rev-vdW-DF2 predicts that SiH₄ on O-capped TiN(111), one full O layer on the next layer's N sites (coverage 1.08 per nm², intact) (remark: not checked against measurements; an idealized termination) has an adsorption energy (negative if bound) of -0.19 eV.
r²SCAN predicts that a silicon dangling bond with three silicon back bonds near the interface of aluminum-doped HfO₂ on SiO₂/Si(001) (0.7 Å into the Si from interface 1, the upper (001) face of Si against SiO2) (remark: one site in one model; the same calculation in HSE06 failed its lab check) has a transition level above valence band of Si (0/-1) of 0.59 eV.
r²SCAN gives a Ti atom (bonded to 1 O at 2.05 Å and 5 N at 2.06 to 2.15 Å; in the electrode's outer plane against the amorphous HfO2) in a stack of pair of (001) TiN electrodes separated by amorphous HfO₂ and amorphous SiO₂ (stack enriched in O by 1.7 atoms/nm²) (remark: one small model of the interface) a Bader charge of Ti (ground state) of 1.94 e.
rev-vdW-DF2 gives a layer of (CH₃)₃CN adsorbed on the (001) face of beta-Mo₂N terminated by both molybdenum and nitrogen (1.62 nm² cell) (remark: not checked against measurements; the surface itself rearranges; a forced packing, past saturation) a mean formation energy per adsorbate (4.9 per nm², against CH4(g), NH3(g) and H2(g)) of 2.94 eV and a mean formation energy per adsorbate (5.6 per nm², against CH4(g), NH3(g) and H2(g)) of 3.59 eV.
ωB97M-V//ωB97X-D3(BJ) gives the gas-phase dissociation WH6⁺ (rearranged) → WH5⁺ (rearranged) + H (remark: not checked against measurements) a dissociation energy at 0 K of 2.60 eV.
B2GP-PLYP-D3(BJ)//ωB97X-D3(BJ) predicts that the gas-phase dissociative electron attachment e⁻ + W(CO)4(CNMe) → W(CO)4 + CNMe⁻ (as loosely held pieces) (CNMe: methyl isocyanide) (remark: not checked against measurements) has a thermochemical threshold energy at 0 K of 2.45 eV.
LAK on r2SCAN geometries gives an O atom (bonded to 3 In; 3.95 Å from the defect) (the lower in coupling of 2 such) at interstitial H (charge +1; as a hydroxyl; nearest metals In at 2.6 Å, In at 2.6 Å, In at 2.7 Å, In at 3.1 Å and In at 3.3 Å) in amorphous In₂O₃ (remark: such values missed their lab check; a learned potential made the glass; the sign means little, as η is near 1) a quadrupole coupling C_Q of ¹⁷O of -2.69 MHz.
HSE06 on r2SCAN geometries gives an O atom (bonded to 2 In and 1 Ga; 3.40 Å from the defect) at an O vacancy (charge 0; the missing O was bonded to 2 In and 2 Zn; nearest metals Zn at 1.7 Å, In at 1.7 Å, In at 2.3 Å, Zn at 3.0 Å and Ga at 3.5 Å) in non-crystalline In–Ga–Zn oxide with [In]:[Ga]:[Zn] = 1:1:2 (remark: such values missed their lab check; a learned potential made the glass; the structure isn't a minimum in HSE06) a quadrupole coupling C_Q of ¹⁷O of 3.50 MHz.
ωB97M-V//ωB97X-D3(BJ) predicts that the gas-phase insertion MoH2Cp2 + SiF2 → MoH(SiHF2)Cp2 (remark: this method missed its lab check on activation energies; part of the path wasn't followed, so the barrier may be higher) has a transition-state enthalpy at 298 K (relative to the separated reactants, singlet path) of 30.8 kJ/mol.
HSE06-D3(BJ)//r2SCAN+rVV10 predicts that the reaction O-InMe2* + H → O-InMe(CH2)* + H2 (hydrogen abstraction by a radical; following O-H* + InMe3 → O-InMe2* + CH4; the grafted In is bonded to one O and one OH of the surface) on α-cristobalite SiO2(101) with 4.9 single silanols per nm² (1.63 nm² cell) (remark: not checked against measurements) has a reaction energy (from the separated reactants to the separated products) of 0.08 eV, a reaction energy (from the separated reactants to the adsorbed products, before desorption) of -0.01 eV and a desorption energy of the gaseous product of 0.09 eV.
scalar-relativistic ωB97M-V gives the phosphorus–platinum neutral-atom pair in isolation (lowest electronic state found, classical scattering by the repulsive part of the potential, by centre-of-mass energy) (remark: not checked against measurements) a momentum-transfer cross section (at 100 eV) of 3.94 Å², a momentum-transfer cross section (at 300 eV) of 2.53 Å², a momentum-transfer cross section (at 1000 eV) of 1.35 Å² and a momentum-transfer cross section (at 3000 eV) of 0.689 Å².
DD-RSH-CAM gives Ti_{B} in c-BN (remark: this method missed its lab check on levels) a zero phonon line (hole capture at charge 0) of 3.61 eV, a relaxation energy (hole capture at charge 0) of 0.53 eV, a mean phonon energy (hole capture at charge 0) of 132 meV, a lower bound on the Huang Rhys factor (hole capture at charge 0) of 4.0, a classical barrier to nonradiative capture (hole capture at charge 0) of 4.44 eV and an emission peak if radiative (hole capture at charge 0) of 3.08 eV.
ωB97X-D3(BJ) gives gaseous WO2Br⁻ (singlet, anion of: bromodioxotungsten) a W-O distance (center to ligand) of 1.724 Å, a W-Br distance of 2.479 Å, a Br-W-O angle of 123 degrees and a O-W-O angle of 113 degrees.
HSE06-D3(BJ)//r2SCAN+rVV10 predicts that the reaction Si-H* + SiH3Cl → Si-Cl* + SiH4 on H/Si(110) (1 H on each first-layer Si) (1.25 nm² cell) (remark: not checked against measurements) has a reaction energy (from the separated reactants to the adsorbed products) of -0.27 eV, a reaction energy (from the separated reactants to the separated products) of -0.09 eV and a desorption energy of the gaseous product of 0.18 eV.
B2GP-PLYP-D3(BJ)//ωB97X-D3(BJ) gives the gas-phase dissociative electron attachment e⁻ + AlMe2(OiPr) → AlMe(OiPr)⁻ + CH3 (remark: not checked against measurements) a thermochemical threshold energy at 0 K of 2.41 eV.
r2SCAN+rVV10 predicts that restructured clean β-Ga₂O₃(010) after a surface hydrogen uptake of 7.3 atoms nm⁻² (1.37 nm² cell) (remark: a rebuilt layer, which a real surface needn't reach; from a provisional projection) has a mean ICOHP of the intact back bonds to O before the modification (surface Ga bonded to 1 H of the added atoms) of -5.19 eV and a mean ICOHP of the intact back bonds to O after the modification (surface Ga bonded to 1 H of the added atoms) of -4.98 eV.
rev-vdW-DF2 predicts that the surface reaction Si₂H₆(ads) + F(ads) → SiH₃SiH₂(ads) + HF(ads) on Si-terminated IrSi(011) (lattice parameters b < a < c) (remark: this method missed its lab check; the path may rise further; only an estimate, as no saddle converged) has an activation barrier from the separately adsorbed reactants of 0.32 eV.
r2SCAN+rVV10 predicts that a Ga atom (bonded to 3 Cl, and to O of the surface) of intact adsorbed GaCl3 on amorphous Al2O3 with 7.2 OH per nm² (coverage 0.90 per nm²) (remark: one small patch, and a learned potential made the glass; the surface is metastable, as it has a lower form; a bond of the surface opens) has a shortest bond length Ga-Cl of 2.14 Å, a longest bond length Ga-Cl of 2.18 Å, a bond length Ga-O (to the surface) of 1.90 Å and a height above the adsorbate-free surface's top heavy atom of 0.9 Å.
optB88-vdW//rev-vdW-DF2 predicts that the reaction Mo(CH2CHCH2)Cp(CO)2* + H* → MoCp(CO)2* + CH3CHCH2* on Mo(321) (remark: the same calculation in rev-vdW-DF2 missed its lab check; the saddle is only one stage's, and another may be higher; a lower path, on which other bonds change too, may exist; the barrier may be far too high, as the path may not begin at the reactant's lowest pose; DFT didn't follow the whole path) has an activation barrier from the separately adsorbed reactants of 1.84 eV.
r2SCAN ΔSCF on r2SCAN+rVV10 geometries predicts that a surface Ni atom (bonded to 4 Si, and to 2 C of the adsorbate; 0.2 Å above the adsorbate-free surface's top heavy atom) beside intact adsorbed hexafluoroacetylacetone (enol) on clean NiSi(010) (Pnma setting, b the shortest axis) (coverage 0.89 per nm²) (remark: its lab check passed, but had no case like this; the thin slab distorts; the surface is metastable, as it has a lower form) has a core-level Ni 2p3/2 binding-energy shift (relative to the substrate's own line) of -0.22 eV, an initial-state part of the Ni 2p3/2 shift (relative to the substrate's own line) of -0.30 eV and a final-state (screening) part of the Ni 2p3/2 shift (relative to the substrate's own line) of 0.08 eV.
r2SCAN+rVV10//rev-vdW-DF2 gives the reaction 2 Rh(CH2CHCH2)(CO)2(g) + 9 AlH(CH3)2(g) → Rh2Al9(s) + 3 C2H2(g) + 4 CO(g) + 2 H2(g) + 9 CH3(g) + 9 CH4(g) (remark: this method missed its lab check, putting depositions too far uphill) an electronic reaction energy of 7.70 eV, a reaction free energy with each gas at 1 bar (200 °C) of -1.12 eV, a reaction free energy with each gas at 1 bar (300 °C) of -2.84 eV and a reaction free energy with each gas at 1 bar (400 °C) of -4.51 eV.
HISS predicts that amorphous indium gallium oxide (1:5 In:Ga) with one O replaced by F (at an O site originally bonded to Ga at 1.83 Å, Ga at 1.85 Å, In at 2.13 Å, Fermi level at the conduction band minimum, against ½F2 and ½O2) (remark: a learned potential made the glass; not checked against measurements; one site in one model) has a formation energy (charge +1) of 0.80 eV.
ωB97X-D3(BJ) gives gaseous SiFClBr2⁺ (doublet, cation of: dibromochlorofluorosilane) a Si-F distance of 1.554 Å, a Si-Cl distance of 1.957 Å, a Si-Br distance (center to ligand) of 2.220 Å, a Br-Si-Br angle of 82 degrees, a Br-Si-Cl angle of 116 degrees and a Br-Si-F angle of 111 degrees.
r2SCAN+rVV10//rev-vdW-DF2 gives *CH₃NH → *CH₃ + *NH on the Si-terminated (101̄2) facet of TaSi₂ (remark: not checked against measurements; the surface itself rearranges) a reaction energy (each species adsorbed separately) of -0.81 eV.